Simulation summary

Compound & Space group & System & measured & Functional & Remark & Mean electron effective mass [m_e] \\
\hline
AlB$_3$N$_4$ & P$\bar{4}$3m & - & - & MS2 & - & 0.40 \\
cubic CdTe & - & (110) plane strained biaxially by -1.5%, remaining dimensions unchanged & unstrained CdTe (F-43m): electron mass = 0.11 m_e (298 K) & r2SCAN+D4 & - & 0.10 \\
GaAl$_2$As$_2$Sb & I$\bar{4}$m2 & - & - & DFT-r2SCAN & doubtful & 0.20 \\
Zr2N2S & P-3m1 & - & - & DFT (LDA) & - & 0.42 \\
HfNiGe & F-43m & - & - & LDA (VWN) & - & 0.61 \\
ScInN2 & I-42d & - & - & DFT-PBEsol & - & 0.45 \\
ceria (CeO$_2$) & - & at 2.5 GPa & - & DFT-r2SCAN & doubtful & 3.35 \\
zinc-blende ZnO & - & - & ZnO (P63mc): electron mass = 0.29 m_e & DFT-PBE & - & 0.12 \\
zinc-blende SiC & - & at 20 GPa & SiC (3C, F-43m) at ambient pressure: electron mass = 0.32 m_e (conductivity) & PW91 & - & 0.28 \\
O3-NaRhO$_2$ & R$\bar{3}$m & (0001) plane strained biaxially by -4.5%, remaining dimensions unchanged & - & revPBE & - & 0.82 \\
2H-SnS$_2$ & P$\bar{3}$m1 & - & - & PBE+D3 & - & 0.43 \\
rock-salt SrS & Fm$\bar{3}$m & - & - & DFT-PBE & - & 0.41 \\